Simulation summary

cubic ruthenium monosilicide (Pm-3m), Fe impurity, rich limits set by the pure elements or spontaneous vacancies, ignoring other compounds by optB86b-vdW on r2SCAN geometries (remark: the same calculation in r2SCAN missed its lab check; this route is in doubt) => equilibrium activation energy of diffusion by Ru vacancies, from its most stable site (Ru-rich) 4.89 eV, equilibrium activation energy of diffusion by Ru vacancies, from its most stable site (Si-rich) 4.29 eV